formula  space group  case  theory  remark  result
electron-induced heterolytic cleavage CH2FCN → CHFCN⁺ + H⁻ in the gas phase  -  parent molecule: fluoroacetonitrile  B2GP-PLYP-D3(BJ)//ωB97X-D3(BJ)  not checked against measurements  thermochemical threshold Eth(0 K) 13.14 eV
amorphous Si3N4 with 4.3 NH2 and 4.3 NH per nm²  -  surface Si atom (bonded to 4 N; 3.6 Å below the adsorbate-free surface's top heavy atom) beside intact adsorbed Mo(NMe2)4, coverage 0.86 per nm²  HSE06 ΔSCF on r2SCAN+rVV10 geometries  its lab check passed, but had no case like this; one small patch, and a learned potential made the glass; the surface is metastable, as it has a lower form; partly dissociated, with a bond stretched by over 18%; a bond of the surface opens  Si 2p3/2 XPS peak position on a binding-energy scale zeroed at the adsorbate-free surface's vacuum level and calibrated with one measured line 105.44 eV; Si 2p3/2 binding energy shift relative to the substrate peak 0.17 eV
elemental silicon  -  Sb–H defect pair (Sb_Si–H_i), net spin moment: 0 μB for charge +2, 1 μB for charge +1  HISS  one charge is never the lowest (negative U); the pair isn't bound at some charges; this method missed its lab check  (+1/+2) defect level above the top of the valence band 0.89 eV; (+1/+2) defect level below the bottom of the conduction band 0.54 eV
4H-carborundum  P63mc  Ge incorporated on the C sublattice (Ge_C), 4H polytype, C(h) site, q = 0, defect concentration 1×10²⁰ cm⁻³  HSE06 (partly with r2SCAN force constants) + T-matrix and Boltzmann transport  the same calculation in r2SCAN missed its lab check  average inverse relaxation time for phonon-defect scattering at 2 THz (force-constant change ΔK only) 0.077 ns⁻¹; average inverse relaxation time for phonon-defect scattering at 3 THz (force-constant change ΔK only) 0.40 ns⁻¹; average inverse relaxation time for phonon-defect scattering at 4 THz (force-constant change ΔK only) 1.4 ns⁻¹; average inverse relaxation time for phonon-defect scattering at 6 THz (force-constant change ΔK only) 10 ns⁻¹; average inverse relaxation time for phonon-defect scattering at 8 THz (force-constant change ΔK only) 120 ns⁻¹; average inverse relaxation time for phonon-defect scattering at 12 THz (force-constant change ΔK only) 74 ns⁻¹